Computed values

a shorted thin-film capacitor of wurtzite-structured Al₀.₇₅Sc₀.₂₅N(0001) with N-terminated TaN(111) as top and bottom electrodes (8-cation-layer film, minority cations ordered in zigzag chains, NaCl-type TaN electrodes strained to the film's lattice, monodomain, sharp interfaces) was studied in PBEsol on r2SCAN+rVV10 geometries (remark: the same calculation in r2SCAN+rVV10 missed its lab check; an electrode reconstructed; includes any change in the interface's bonding), where its electron barrier change ΔΦn upon polarization switching (away from the electrode minus toward it) equals -0.38 eV. Bis(acetylacetonato)dioxomolybdenum adsorbed on a full inhibitor layer of acetylacetone (enol) (bound by Hacac → C5H7O2* + ½ H2; 3.3 per nm²), less one molecule per cell, on bare Mo(110) (1.54 nm² cell, gas at 10 Pa) was studied in transition-state theory on rev-vdW-DF2//r2SCAN+rVV10 (remark: not checked against measurements; the inhibitors move aside, over an unknown barrier; with estimated vibrations), where its log10(equilibrium coverage) of the molecularly adsorbed species at 250 °C, as a fraction of sites and with reactions neglected equals 0.0. gas-phase dissociative attachment (e + AsH₂(NCO) → NCO + AsH₂⁻) was studied in PBE0-D3(BJ)//ωB97X-D3(BJ) (remark: not checked against measurements), where its Eth (thermochemical, 0 K) equals 2.00 eV. a free-standing (100) film of 6 cation layers cut from cubic (fluorite, Fm-3m) CeO2 (with 1 NH3 taken up on each face per 29 Å² cell) was studied in one-shot HSE06 on r2SCAN+rVV10 orbitals and geometries (remark: not checked against measurements; sensitive to the arrangement of H; one-shot gaps come out too wide in this compound; the k-mesh can miss a band edge), where its bulk-referenced electron affinity (average of the two surfaces) equals 2.48 eV. Within r2SCAN+rVV10, one He atom in Si₂₇C₁₈O₄₅H₅₄ supercell representing low-k OSG (SiCOH) with 2 terminal methyls per 3 Si (TS geometry at one supercell's bottleneck, centred 1.88 Å from the nearest atom of the empty host, with a closest He–H contact of 2.03 Å) (remark: the glass is a bond-switching model) is found to have a largest harmonic wavenumber of the guest species with the host immobilized of 370 cm⁻¹ and a 2nd largest harmonic wavenumber of the guest species with the host immobilized of 190 cm⁻¹. An O atom (neighbours Zn at 1.92 Å (which has 4 O), In at 2.07 Å (5 O), In at 2.10 Å (6 O), In at 2.42 Å (6 O); 1.86 Å from the defect) at an O vacancy (charge +2; the missing O was bonded to 3 In and 1 Zn; nearest metals Zn at 1.9 Å, In at 2.3 Å, In at 2.6 Å, In at 2.7 Å and In at 3.2 Å) in amorphous In-Zn oxide (In:Zn = 2:1) was studied in LAK ΔSCF on r2SCAN geometries (remark: not checked against measurements; a learned potential made the glass; without the cell's charged background, about 0.2 eV higher per unit of positive charge), where its O 1s core-level binding energy shift relative to the O average in the defect-free film equals 0.79 eV. Within HSE06, Re on Al's site in wurtzite AlN (space group P63mc) is found to have a zero-phonon line (ZPL) for hole capture at q = 0 of 3.21 eV, a Franck-Condon shift dFC for capture of a hole by a center of charge 0 of 0.69 eV, an avg. phonon energy (h⁺ capture at q = 0) of 81 meV, a Huang–Rhys factor S (lower bound, hole capture, q = 0) of 8.5, a classical barrier for nonradiative hole capture in charge state 0 of 2.29 eV and a photoluminescence peak energy for radiative recombination of a valence-band hole with the defect in charge state 0 of 2.52 eV. Within HSE06-D3(BJ)//r2SCAN+rVV10 with a CCSD(T) cluster correction, the reaction Cl* + H* → HCl(g) (recombinative desorption) at neighbouring atoms of two dimers in one row (Si-Cl and Si-H) on (001)-(2×1) surface of Si₀.₇₅Ge₀.₂₅, hydrogen-terminated away from the reaction site (2.41 nm² surface cell) (remark: not checked against measurements; one random arrangement of the alloy) is found to have an energy change of reaction up to the adsorbed products of 3.21 eV.